DFT results

r²SCAN+rVV10 run on D022 TaNi3 finished: calculated density = 12.46 g/cm^3, signed distance to the hull of all other phases (positive above) = -74 meV per atom, cohesive energy = 6.11 eV per atom, N(EF) = 0.36 per eV per atom
r²SCAN+U run on Ni9O10 (space group P-1, No. 2) finished: calculated density = 6.39 g/cm^3, signed distance to the hull of all other phases (positive above) = 42 meV per atom
r²SCAN run on Na2ZrO3 (space group C2/m, No. 12), spin polarization neglected finished: calculated density = 4.13 g/cm^3, cohesive energy = 5.54 eV per atom; vs experiment: Na2ZrO3 (hexagonal): density 4 g/cm³
r²SCAN run on LaFeAsO (space group P4/nmm, No. 129) finished: calculated density = 6.48 g/cm^3, signed distance to the hull of all other phases (positive above) = -93 meV per atom, cohesive energy = 5.59 eV per atom
r²SCAN run on Y16Rh15Cd (space group Fm-3m, No. 225) finished: calculated density = 7.88 g/cm^3, signed distance to the hull of all other phases (positive above) = 13 meV per atom, cohesive energy = 5.47 eV per atom, N(EF) = 0.43 per eV per atom
r²SCAN+rVV10 run on Sr19In9N9 (space group C2/m, No. 12) finished: calculated density = 4.74 g/cm^3, signed distance to the hull of all other phases (positive above) = 15 meV per atom, cohesive energy = 3.50 eV per atom, N(EF) = 0.16 per eV per atom
r²SCAN run on HfSi2O6 (space group P42/mnm, No. 136) finished: calculated density = 6.56 g/cm^3, signed distance to the hull of all other phases (positive above) = 304 meV per atom, cohesive energy = 6.64 eV per atom
r²SCAN+rVV10 run on Na2Nb5O9 (space group P4/mmm), no spin finished: calculated density = 5.39 g/cm^3, cohesive energy = 6.40 eV per atom, N(EF) = 0.238 per eV per atom